Relaxed structures from a DFT study of interstitial O near the interface of orthorhombic Hf0.5Zr0.5O2(100) on amorphous Al2O3

They can include metastable forms and reference structures, such as a clean host or a free molecule. Learned potentials proposed many of the starting structures, and made any amorphous part.

A periodic cell (Al54Hf25O182Zr25, charge -2), relaxed in r2SCAN:
286
Lattice="11.3069 0 0 0.0483 11.343 0 0 0 24.4208" pbc="T T T"
O 7.109 3.95 0.006
O 6.186 1.597 0.064
O 8.612 6.112 0.149
O 3.613 8.181 0.107
O 7.527 8.689 0.12
O 4.474 10.79 0.099
O 1.368 3.398 0.157
O 4.693 4.483 0.214
O 10.083 10.071 0.385
O 9.027 2.179 0.542
O 11.123 6.437 0.517
O 1.803 10.975 0.527
Zr 6.427 11.097 0.924
Zr 1.91 1.641 1.127
Zr 8.864 4.242 1.141
Zr 4.138 6.389 1.054
Zr 11.104 8.308 1.224
Hf 5.541 3.042 1.449
Hf 1.074 5.059 1.421
Hf 9.883 0.602 1.549
Hf 7.551 7.204 1.501
Hf 3.253 9.73 1.455
O 3.787 1.825 1.783
O 8.167 10.943 1.958
O 10.649 4.043 2.074
O 1.551 8.588 2.062
O 5.935 6.144 2.215
O 9.446 7.91 2.412
O 0.421 1.127 2.491
O 7.312 3.403 2.542
O 2.802 5.628 2.527
O 5.099 10.202 2.458
O 6.068 1.214 2.684
O 3.871 7.99 2.72
O 1.634 3.388 2.774
O 8.374 5.663 2.788
O 10.576 10.261 2.867
O 0.383 6.399 3.094
O 7.099 8.53 3.096
O 2.651 10.933 3.115
O 9.402 1.747 3.223
O 4.88 3.925 3.208
Zr 4.358 0.637 3.719
Zr 8.804 9.648 3.71
Zr 11.152 2.881 3.782
Zr 2.121 7.428 3.792
Zr 6.595 5.123 3.866
Hf 7.565 1.835 4.068
Hf 3.077 4.079 4.111
Hf 9.89 6.361 4.071
Hf 5.333 8.656 4.083
Hf 0.811 10.889 4.103
O 3.177 2.014 4.609
O 0.952 8.854 4.645
O 7.723 11.113 4.613
O 10.011 4.329 4.651
O 5.443 6.613 4.676
O 0.151 1.27 5.125
O 2.418 5.82 5.124
O 9.225 8.088 5.084
O 4.692 10.389 5.108
O 6.947 3.522 5.174
O 5.807 1.299 5.359
O 1.32 3.545 5.401
O 8.105 5.823 5.366
O 3.563 8.126 5.372
O 10.376 10.36 5.443
O 8.844 2.007 5.825
O 4.357 4.287 5.824
O 11.136 6.557 5.805
O 6.639 8.848 5.778
O 2.097 11.078 5.822
Zr 1.951 1.783 6.414
Zr 8.764 4.077 6.418
Zr 4.241 6.364 6.412
Zr 11.01 8.626 6.427
Zr 6.519 10.902 6.395
Hf 9.978 0.6 6.742
Hf 5.505 2.873 6.745
Hf 0.98 5.141 6.729
Hf 7.784 7.417 6.702
Hf 3.267 9.697 6.741
O 6.103 6.235 7.218
O 3.791 1.717 7.282
O 10.603 3.975 7.287
O 1.548 8.583 7.294
O 8.32 10.806 7.309
O 0.46 1.098 7.726
O 2.753 5.655 7.706
O 7.273 3.409 7.751
O 9.532 7.936 7.76
O 5.056 10.203 7.774
O 6.156 1.156 8.024
O 8.477 5.664 7.975
O 3.923 7.955 7.988
O 1.626 3.384 8.056
O 10.642 10.192 8.06
O 0.402 6.285 8.438
O 7.16 8.498 8.402
O 9.41 1.77 8.471
O 4.908 3.972 8.479
O 2.684 10.813 8.479
Zr 6.66 5.161 9.011
Zr 2.147 7.383 9.028
Zr 4.395 0.589 9.052
Zr 11.121 2.856 9.068
Zr 8.808 9.691 9.142
Hf 0.834 10.798 9.311
Hf 7.625 1.861 9.425
Hf 3.117 3.994 9.383
Hf 9.922 6.371 9.367
Hf 5.406 8.588 9.4
O 5.396 6.541 9.787
O 3.185 1.959 9.947
O 0.955 8.806 9.929
O 7.711 11.203 9.95
O 10.045 4.343 9.967
O 2.475 5.728 10.238
O 0.205 1.174 10.287
O 7.045 3.602 10.334
O 9.375 8.088 10.412
O 4.763 10.335 10.437
O 8.089 5.905 10.543
O 3.543 8.071 10.641
O 5.738 1.375 10.702
O 1.301 3.482 10.737
O 10.264 10.433 10.665
O 6.941 8.933 10.901
O 8.907 2.01 11.162
O 4.385 4.218 11.198
O 11.18 6.57 11.165
O 2.139 10.91 11.184
Zr 1.844 1.533 11.56
Zr 4.174 6.284 11.608
Zr 8.627 4.158 11.667
Zr 11.085 8.749 11.699
Zr 6.469 10.877 11.69
Hf 0.854 5.049 11.953
Hf 7.959 7.441 11.977
Hf 9.981 0.574 12.229
Hf 5.297 2.725 12.244
Hf 3.386 9.515 12.167
O 5.987 6.882 12.281
O 10.451 4.128 12.648
O 2.487 5.824 12.744
O 3.365 1.997 12.786
O 8.341 10.77 12.766
O 0.332 1.642 12.938
O 1.511 8.447 12.876
O 5.282 9.662 12.924
O 7.085 3.341 12.956
O 8.322 5.701 13.089
O 9.75 8.029 13.127
O 11.195 10.381 13.055
O 5.878 0.905 13.223
O 3.881 7.645 13.314
Al 5.623 7.881 13.832
Al 10.93 2.986 13.944
O 1.351 3.845 13.854
O 7.407 8.247 13.861
O 2.85 10.38 13.94
O 9.376 2.001 13.95
O 4.48 3.754 14.139
Al 2.256 7.077 14.063
Al 2.893 2.953 14.199
Al 8.294 9.748 14.227
Al 1.12 9.794 14.297
Al 7.853 2.735 14.404
O 0.489 6.289 14.405
Al 7.738 5.844 14.746
O 5.964 6.106 14.749
Al 10.399 7.373 14.685
Al 5.985 0.422 14.906
Al 4.573 5.135 15.209
O 2.426 8.343 15.339
O 11.34 8.678 15.333
O 7.13 10.506 15.346
O 8.066 4.196 15.412
Al 1.041 4.885 15.413
O 2.833 5.656 15.377
Al 3.8 9.71 15.356
O 6.836 1.849 15.513
O 5.192 8.531 15.47
O 9.451 10.104 15.474
O 2.293 2.336 15.644
O 10.809 3.891 15.578
O 9.058 6.689 15.686
O 0.876 11.047 15.699
O 4.593 0.022 15.821
Al 1.675 1.032 16.542
Al 10.951 10.008 16.51
Al 9.365 4.026 16.629
Al 8.293 10.385 16.822
Al 6.194 8.251 16.924
O 4.552 4.888 16.971
O 3.111 9.942 16.983
Al 2.141 8.551 17.09
Al 7.319 1.997 17.195
O 9.078 2.351 17.196
O 1.198 5.215 17.238
O 7.931 8.679 17.29
O 6.715 6.521 17.353
Al 2.983 5.599 17.48
Al 8.598 6.939 17.623
Al 4.273 11.109 17.578
O 9.886 10.919 17.694
O 7.373 0.332 17.772
O 0.495 1.518 17.788
O 2.828 0.874 17.893
Al 6.058 4.907 17.891
O 3.091 7.309 17.858
O 0.645 9.148 17.851
O 5.409 9.457 17.911
O 6.494 3.231 17.992
O 8.915 5.092 17.963
Al 10.14 1.257 18.139
O 10.328 7.094 18.313
Al 0.251 5.827 18.619
O 5.092 0.328 19.015
Al 1.654 1.123 19.212
O 3.105 5.301 19.322
Al 11.332 8.324 19.317
Al 6.918 0.072 19.469
O 1.204 6.977 19.545
O 5.889 4.987 19.649
Al 4.989 9.198 19.565
O 10.813 4.686 19.741
O 7.968 6.834 19.733
O 10.117 2.048 19.765
O 1.634 2.841 19.836
Al 3.058 7.211 19.775
Al 9.017 5.147 19.93
O 4.98 7.473 19.882
O 3.226 9.187 19.874
O 0.554 11.226 20.04
O 8.655 0.112 20.244
O 9.832 8.898 20.164
O 4.438 2.85 20.312
O 8.122 3.69 20.325
Al 3.026 3.864 20.279
O 6.756 1.631 20.371
Al 11.311 3.154 20.409
Al 6.265 3.393 20.38
Al 6.31 6.489 20.355
O 6.372 9.996 20.356
O 2.806 0.542 20.52
Al 4.488 1.099 20.46
Al 8.542 1.933 20.67
Al 2.058 10.248 20.749
Al 10.233 10.607 20.652
O 0.833 8.941 20.982
Al 8.897 7.7 21.137
O 9.323 5.992 21.554
O 3.05 7.151 21.825
O 5.026 0.316 21.993
O 2.497 4.285 21.971
O 7.745 8.723 22.048
O 0.152 2.739 22.125
O 6.427 6.278 22.089
Al 6.337 10.295 22.096
O 6.169 3.562 22.228
O 8.68 2.074 22.441
O 0.462 6.35 22.45
Al 0.264 8.113 22.404
O 2.781 10.099 22.43
O 10.309 10.55 22.419
O 5.302 8.908 22.587
Al 2.12 5.896 22.659
Al 3.596 8.554 22.794
Al 1.74 2.961 22.904
O 9.863 7.977 22.918
Al 3.642 0.145 23.097
Al 6.594 7.796 23.127
Al 7.18 2.516 23.309
Al 10.05 5.997 23.284
O 2.705 1.593 23.378
Al 10.145 2.457 23.443
Al 6.039 4.998 23.39
Al 8.859 9.586 23.403
O 7.436 10.87 23.397
O 10.025 4.222 23.771
O 0.818 8.922 23.835
Al 0.254 10.668 23.815
O 11.143 1.084 24.226
O 5.912 6.693 24.337
O 2.411 5.835 24.389

A periodic cell (Al54Hf25O182Zr25), relaxed in r2SCAN:
286
Lattice="11.3069 0 0 0.0483 11.343 0 0 0 24.4208" pbc="T T T"
O 7.117 3.946 0.024
O 6.197 1.587 0.075
O 3.623 8.176 0.115
O 7.533 8.685 0.119
O 4.489 10.77 0.094
O 1.39 3.399 0.155
O 4.699 4.473 0.214
O 8.628 6.106 0.164
O 10.085 10.073 0.381
O 8.997 2.166 0.51
O 11.136 6.444 0.512
O 1.814 10.979 0.528
Zr 6.426 11.092 0.935
Zr 1.91 1.641 1.134
Zr 8.864 4.239 1.148
Zr 4.144 6.381 1.054
Zr 11.101 8.313 1.235
Hf 1.078 5.058 1.415
Hf 9.877 0.607 1.549
Hf 5.541 3.034 1.451
Hf 7.549 7.203 1.506
Hf 3.254 9.728 1.46
O 3.788 1.814 1.795
O 8.17 10.937 1.964
O 10.652 4.037 2.073
O 1.551 8.592 2.065
O 5.928 6.153 2.227
O 9.44 7.912 2.419
O 0.414 1.13 2.499
O 2.795 5.633 2.527
O 5.091 10.207 2.469
O 7.306 3.404 2.555
O 6.067 1.209 2.691
O 3.867 7.991 2.729
O 1.631 3.388 2.777
O 8.366 5.661 2.798
O 10.577 10.259 2.857
O 0.371 6.403 3.096
O 7.092 8.529 3.107
O 2.644 10.933 3.123
O 9.391 1.752 3.221
O 4.872 3.925 3.214
Zr 4.348 0.642 3.718
Zr 8.8 9.656 3.707
Zr 11.143 2.89 3.782
Zr 2.112 7.428 3.788
Zr 6.584 5.126 3.868
Hf 7.554 1.841 4.071
Hf 3.068 4.083 4.111
Hf 9.878 6.367 4.073
Hf 5.323 8.656 4.085
Hf 0.802 10.896 4.097
O 3.162 2.017 4.62
O 0.935 8.859 4.643
O 7.704 11.114 4.618
O 9.994 4.334 4.662
O 5.433 6.613 4.695
O 0.138 1.278 5.136
O 2.404 5.822 5.13
O 9.207 8.094 5.092
O 4.679 10.393 5.122
O 6.931 3.529 5.192
O 5.791 1.307 5.363
O 1.301 3.552 5.405
O 8.086 5.832 5.386
O 3.546 8.129 5.375
O 10.351 10.373 5.426
O 8.829 2.02 5.832
O 4.339 4.289 5.838
O 11.118 6.564 5.812
O 6.614 8.851 5.804
O 2.074 11.08 5.837
Zr 1.94 1.789 6.409
Zr 8.738 4.086 6.419
Zr 4.217 6.368 6.409
Zr 10.995 8.634 6.4
Zr 6.498 10.908 6.387
Hf 9.973 0.616 6.724
Hf 5.49 2.877 6.746
Hf 0.954 5.145 6.727
Hf 7.756 7.423 6.715
Hf 3.253 9.698 6.738
O 3.779 1.714 7.29
O 10.572 3.983 7.303
O 6.074 6.254 7.252
O 1.529 8.577 7.286
O 8.31 10.818 7.3
O 0.446 1.112 7.748
O 2.723 5.658 7.718
O 7.255 3.414 7.783
O 9.514 7.954 7.77
O 5.042 10.203 7.8
O 6.141 1.157 8.028
O 8.442 5.676 8.004
O 3.894 7.955 7.991
O 10.643 10.204 8.026
O 1.6 3.39 8.054
O 9.388 1.766 8.489
O 4.887 3.978 8.49
O 0.359 6.289 8.455
O 7.154 8.512 8.454
O 2.674 10.803 8.497
Zr 4.377 0.589 9.044
Zr 6.61 5.171 9.028
Zr 2.105 7.396 9.005
Zr 11.094 2.873 9.062
Zr 8.833 9.726 9.078
Hf 0.811 10.834 9.3
Hf 7.589 1.872 9.421
Hf 3.084 4.015 9.364
Hf 9.869 6.408 9.361
Hf 5.37 8.592 9.397
O 5.351 6.549 9.827
O 3.168 1.969 9.928
O 0.906 8.817 9.912
O 10.056 4.382 10.009
O 7.69 11.187 9.952
O 2.413 5.737 10.246
O 0.166 1.203 10.326
O 6.978 3.599 10.388
O 9.276 8.133 10.431
O 4.715 10.343 10.507
O 8.046 5.904 10.572
O 3.495 8.076 10.638
O 10.295 10.456 10.621
O 5.722 1.359 10.703
O 1.293 3.482 10.726
O 6.751 8.902 11.003
O 8.869 2.05 11.167
O 4.337 4.247 11.209
O 11.097 6.629 11.187
O 2.072 10.925 11.183
Zr 1.868 1.567 11.548
Zr 4.078 6.292 11.631
Zr 8.612 4.194 11.686
Zr 11.034 8.778 11.653
Zr 6.504 10.877 11.698
Hf 0.782 5.07 11.875
Hf 7.863 7.452 11.985
Hf 3.362 9.551 12.091
Hf 9.997 0.646 12.152
Hf 5.345 2.772 12.189
O 5.899 6.845 12.35
O 8.437 10.69 12.626
O 3.432 2.007 12.742
O 10.449 4.154 12.677
O 2.318 5.927 12.741
O 1.471 8.559 12.791
O 0.368 1.66 12.947
O 7.083 3.441 12.989
O 8.319 5.765 13.147
O 11.071 10.382 13.132
O 6.111 0.952 13.205
O 9.659 8.115 13.164
O 5.161 9.816 13.176
O 3.781 7.713 13.344
Al 5.582 7.873 13.849
O 7.342 8.369 13.823
O 9.393 2.029 13.917
O 2.829 10.497 13.866
Al 10.953 3.002 13.967
O 1.368 3.869 13.956
Al 2.094 7.183 14.042
O 4.421 3.854 14.104
Al 8.692 9.583 14.058
Al 2.914 2.923 14.183
Al 1.171 9.947 14.193
Al 7.889 2.787 14.395
O 0.306 6.407 14.509
Al 6.424 0.411 14.84
Al 7.684 5.812 14.795
O 5.935 6.167 14.837
Al 10.17 7.393 14.784
Al 4.157 10.026 14.982
Al 4.491 5.21 15.186
O 7.947 10.81 15.166
O 1.614 8.458 15.281
O 8.07 4.201 15.447
Al 0.971 4.986 15.418
O 2.775 5.847 15.355
O 5.02 8.497 15.434
O 10.031 9.092 15.435
O 6.904 1.925 15.528
O 2.453 2.04 15.527
O 10.798 3.905 15.608
O 0.774 10.998 15.644
O 8.935 6.631 15.811
O 5.121 11.293 15.81
Al 1.733 0.879 16.509
O 7.427 8.799 16.538
O 3.184 10.041 16.522
Al 11.028 9.991 16.614
Al 9.361 4.029 16.663
O 4.489 4.91 16.94
Al 5.82 8.053 16.931
Al 2.237 8.665 16.941
Al 8.251 10.381 16.878
Al 7.314 2.013 17.218
O 9.072 2.358 17.242
O 1.214 5.215 17.239
O 9.847 10.986 17.427
Al 2.96 5.675 17.467
O 6.635 6.521 17.492
Al 4.366 11.008 17.503
O 0.537 1.425 17.732
O 3.168 7.406 17.734
O 7.315 0.307 17.751
Al 8.605 6.832 17.784
O 8.271 8.693 17.785
O 0.724 9.149 17.814
O 2.851 0.687 17.887
Al 5.961 4.877 17.937
O 5.273 9.384 17.923
O 6.447 3.223 18.001
O 8.941 5.044 18.035
Al 10.169 1.273 18.123
O 10.39 7.061 18.332
Al 0.302 5.808 18.652
O 5.09 0.25 19.023
Al 1.681 1.092 19.183
O 3.141 5.343 19.289
Al 0.076 8.306 19.323
Al 6.936 0.069 19.476
O 1.288 6.994 19.498
Al 4.999 9.236 19.623
O 10.182 2.066 19.744
O 5.864 4.96 19.698
O 1.68 2.839 19.761
O 10.87 4.693 19.794
O 8.014 6.779 19.754
Al 3.102 7.243 19.795
O 5.005 7.491 19.887
O 3.224 9.197 19.856
Al 9.061 5.107 20
O 0.555 11.183 19.978
O 8.735 0.119 20.114
O 9.857 8.88 20.143
Al 3.064 3.877 20.241
O 4.455 2.825 20.299
O 8.138 3.668 20.334
Al 4.475 1.072 20.445
O 6.799 1.609 20.36
Al 0.074 3.147 20.415
Al 6.282 3.367 20.424
Al 6.326 6.474 20.359
O 6.434 9.982 20.358
O 2.788 0.543 20.527
Al 8.592 1.929 20.648
Al 10.26 10.583 20.658
Al 2.064 10.242 20.758
O 0.845 8.926 20.982
Al 8.935 7.685 21.169
O 9.342 5.971 21.594
O 3.068 7.159 21.816
O 2.52 4.286 21.934
O 5.027 0.289 21.97
O 7.762 8.703 22.05
O 0.205 2.724 22.123
O 6.44 6.26 22.091
Al 6.349 10.287 22.105
O 6.208 3.521 22.253
O 8.728 2.048 22.418
O 0.485 6.348 22.442
Al 0.29 8.107 22.422
O 2.793 10.093 22.427
O 10.325 10.559 22.413
Al 2.143 5.892 22.648
O 5.313 8.893 22.569
Al 3.61 8.552 22.81
Al 1.789 2.967 22.908
O 9.884 7.981 22.909
Al 3.658 0.139 23.102
Al 6.605 7.779 23.127
Al 10.077 5.986 23.31
O 2.737 1.594 23.386
Al 7.251 2.49 23.352
Al 10.177 2.451 23.434
Al 6.051 4.975 23.394
Al 8.862 9.581 23.412
O 7.45 10.868 23.389
O 10.048 4.21 23.782
O 0.829 8.928 23.845
Al 0.262 10.671 23.825
O 11.153 1.088 24.24
O 5.923 6.681 24.34
O 2.423 5.827 24.378

A periodic cell (Al54Hf25O182Zr25), relaxed in r2SCAN:
286
Lattice="11.3069 0 0 0.0483 11.343 0 0 0 24.4208" pbc="T T T"
O 7.115 3.942 0.003
O 6.191 1.591 0.066
O 3.626 8.179 0.114
O 7.536 8.688 0.123
O 4.487 10.781 0.096
O 1.383 3.396 0.151
O 4.698 4.477 0.213
O 8.619 6.113 0.152
O 10.088 10.075 0.39
O 9.027 2.179 0.539
O 11.129 6.442 0.512
O 1.811 10.979 0.537
Zr 6.429 11.091 0.917
Zr 4.139 6.382 1.046
Zr 1.905 1.64 1.129
Zr 8.861 4.242 1.133
Zr 11.1 8.309 1.232
Hf 5.539 3.035 1.445
Hf 1.074 5.058 1.406
Hf 7.546 7.205 1.502
Hf 3.252 9.73 1.454
Hf 9.88 0.607 1.553
O 3.783 1.817 1.796
O 8.166 10.942 1.968
O 10.645 4.05 2.075
O 1.547 8.597 2.067
O 5.921 6.158 2.222
O 9.434 7.915 2.417
O 0.414 1.133 2.504
O 7.301 3.409 2.545
O 2.788 5.636 2.523
O 5.088 10.209 2.47
O 6.063 1.213 2.688
O 3.861 7.994 2.73
O 1.626 3.391 2.774
O 8.361 5.664 2.792
O 10.571 10.263 2.871
O 0.366 6.413 3.093
O 7.085 8.53 3.108
O 2.641 10.933 3.128
O 9.39 1.752 3.231
O 4.867 3.929 3.21
Zr 4.342 0.646 3.709
Zr 8.788 9.66 3.701
Zr 11.136 2.895 3.777
Zr 2.104 7.435 3.782
Zr 6.577 5.13 3.858
Hf 7.549 1.843 4.062
Hf 3.062 4.086 4.102
Hf 9.871 6.373 4.064
Hf 5.314 8.663 4.08
Hf 0.798 10.901 4.1
O 3.157 2.021 4.622
O 0.932 8.864 4.65
O 7.699 11.117 4.624
O 9.987 4.34 4.661
O 5.425 6.618 4.69
O 0.131 1.283 5.14
O 2.399 5.826 5.125
O 9.2 8.098 5.088
O 4.671 10.398 5.124
O 6.925 3.531 5.181
O 5.785 1.31 5.362
O 1.293 3.558 5.402
O 8.077 5.838 5.381
O 3.539 8.136 5.38
O 10.351 10.377 5.444
O 8.821 2.024 5.835
O 4.331 4.295 5.835
O 11.114 6.571 5.809
O 6.605 8.857 5.807
O 2.068 11.087 5.845
Zr 1.93 1.794 6.406
Zr 8.729 4.088 6.408
Zr 4.211 6.374 6.4
Zr 10.988 8.636 6.401
Zr 6.489 10.912 6.383
Hf 9.964 0.62 6.728
Hf 5.475 2.879 6.734
Hf 0.953 5.152 6.715
Hf 7.747 7.428 6.705
Hf 3.246 9.706 6.739
O 6.065 6.262 7.243
O 3.768 1.714 7.293
O 10.564 3.999 7.3
O 1.52 8.59 7.295
O 8.296 10.822 7.309
O 2.717 5.668 7.713
O 0.436 1.114 7.753
O 7.235 3.421 7.767
O 9.5 7.956 7.759
O 5.033 10.209 7.806
O 6.129 1.163 8.034
O 8.429 5.678 7.998
O 3.89 7.967 7.999
O 1.591 3.399 8.05
O 10.618 10.211 8.057
O 9.373 1.788 8.486
O 4.873 3.981 8.487
O 0.357 6.299 8.451
O 7.14 8.517 8.464
O 2.664 10.802 8.515
Zr 4.369 0.591 9.049
Zr 6.591 5.175 9.013
Zr 2.106 7.401 9.003
Zr 11.078 2.891 9.052
Zr 8.804 9.73 9.088
Hf 9.866 6.402 9.336
Hf 0.798 10.831 9.308
Hf 7.57 1.892 9.407
Hf 3.074 4.014 9.36
Hf 5.354 8.6 9.405
O 5.329 6.552 9.812
O 3.149 1.968 9.925
O 0.9 8.81 9.918
O 10.043 4.396 10.002
O 7.707 11.213 9.968
O 2.408 5.737 10.239
O 0.131 1.211 10.323
O 6.98 3.617 10.366
O 9.281 8.125 10.409
O 4.711 10.345 10.512
O 8.032 5.915 10.562
O 5.708 1.369 10.723
O 1.275 3.491 10.724
O 3.479 8.085 10.661
O 10.316 10.44 10.683
O 6.79 8.929 11.019
O 8.856 2.084 11.153
O 4.321 4.235 11.222
O 11.083 6.637 11.197
O 2.029 10.926 11.213
Zr 1.848 1.578 11.535
Zr 4.056 6.285 11.623
Zr 8.58 4.214 11.698
Zr 11.036 8.741 11.65
Zr 6.502 10.9 11.719
Hf 0.768 5.068 11.893
Hf 7.87 7.44 11.933
Hf 9.974 0.716 12.101
Hf 3.355 9.573 12.117
Hf 5.312 2.758 12.236
O 5.865 6.873 12.3
O 10.42 4.154 12.659
O 2.305 5.965 12.728
O 8.441 10.784 12.664
O 3.401 1.959 12.751
O 1.425 8.614 12.83
O 0.353 1.645 12.943
O 7.066 3.431 12.979
O 6.134 0.937 13.239
O 8.287 5.787 13.164
O 9.617 8.153 13.156
O 5.154 9.836 13.152
O 10.895 10.376 13.337
O 3.742 7.738 13.403
O 7.239 8.395 13.766
O 9.379 2.045 13.888
O 1.345 3.885 13.884
Al 5.496 7.736 13.878
O 2.837 10.475 13.909
Al 10.934 3.011 13.958
Al 9.192 9.818 14.033
O 4.394 3.79 14.1
Al 2.053 7.178 14.07
Al 2.865 2.912 14.16
Al 1.174 9.92 14.266
Al 7.878 2.799 14.399
O 0.286 6.426 14.461
O 5.835 6.082 14.727
Al 6.531 0.312 14.846
Al 10.061 7.332 14.815
Al 7.644 5.872 14.865
O 7.865 7.743 14.919
Al 4.233 9.984 14.981
Al 4.444 5.142 15.194
O 8.006 10.594 15.239
O 2.739 5.797 15.346
O 1.655 8.438 15.325
Al 0.942 5.002 15.406
O 7.021 1.82 15.527
O 2.378 2.126 15.547
O 7.952 4.206 15.458
O 5.261 8.534 15.451
O 10.189 9.024 15.499
O 10.786 3.918 15.561
O 0.824 10.99 15.704
O 5.173 11.287 15.787
O 9.224 6.261 15.988
Al 1.736 0.922 16.523
O 3.288 9.962 16.527
Al 9.342 4.263 16.606
Al 11.116 9.963 16.698
O 4.483 4.877 16.944
Al 6.259 8.174 16.888
Al 2.295 8.638 16.977
Al 8.334 10.321 16.974
Al 7.404 2.036 17.209
O 9.133 2.471 17.203
O 1.181 5.221 17.244
O 6.733 6.458 17.325
O 7.973 8.658 17.411
Al 2.95 5.633 17.491
Al 4.422 10.997 17.471
O 9.917 10.97 17.485
O 7.42 0.325 17.77
O 0.567 1.451 17.754
Al 8.611 6.885 17.834
O 3.135 7.352 17.782
O 2.871 0.652 17.856
Al 6.005 4.867 17.88
O 0.809 9.144 17.886
O 5.429 9.389 17.873
O 6.461 3.199 17.984
Al 10.187 1.35 18.07
O 8.915 5.062 18.146
O 10.386 7.107 18.386
Al 0.282 5.814 18.671
O 5.128 0.261 18.981
Al 1.719 1.072 19.186
O 3.144 5.31 19.302
Al 0.116 8.306 19.374
Al 6.95 0.064 19.472
O 1.284 6.96 19.549
O 5.919 4.976 19.645
Al 5.034 9.203 19.553
O 10.166 2.035 19.74
O 7.976 6.887 19.733
O 1.688 2.807 19.784
O 10.882 4.672 19.813
Al 3.109 7.223 19.772
O 3.256 9.197 19.812
O 5.005 7.473 19.867
Al 9.069 5.081 20.002
O 0.596 11.189 20.008
O 8.71 0.099 20.194
O 9.893 8.914 20.163
O 4.469 2.828 20.278
Al 3.062 3.855 20.253
O 6.426 9.974 20.344
Al 4.535 1.073 20.426
O 6.782 1.606 20.361
Al 0.07 3.114 20.408
Al 6.288 3.376 20.389
O 8.143 3.651 20.374
Al 6.329 6.483 20.355
O 2.849 0.529 20.507
Al 8.582 1.909 20.669
Al 2.108 10.235 20.748
Al 10.282 10.615 20.67
O 0.891 8.921 21
Al 8.929 7.72 21.137
O 9.326 6.003 21.561
O 3.086 7.15 21.818
O 2.514 4.276 21.941
O 5.059 0.295 21.971
O 0.191 2.705 22.123
O 6.45 6.266 22.085
O 7.771 8.728 22.055
Al 6.37 10.275 22.091
O 6.177 3.54 22.23
O 8.707 2.039 22.441
O 0.48 6.352 22.444
Al 0.294 8.114 22.429
O 2.822 10.09 22.422
O 10.347 10.562 22.425
Al 2.14 5.891 22.637
O 5.329 8.894 22.579
Al 3.627 8.545 22.803
Al 1.776 2.956 22.903
O 9.887 7.985 22.916
Al 3.679 0.145 23.084
Al 6.617 7.782 23.127
Al 7.204 2.499 23.312
Al 10.067 5.999 23.29
O 2.734 1.586 23.381
Al 10.167 2.451 23.442
Al 6.046 4.984 23.385
Al 8.873 9.587 23.415
O 7.454 10.87 23.399
O 10.039 4.218 23.765
Al 0.27 10.674 23.832
O 0.836 8.929 23.855
O 11.157 1.089 24.247
O 5.921 6.682 24.334
O 2.418 5.829 24.372
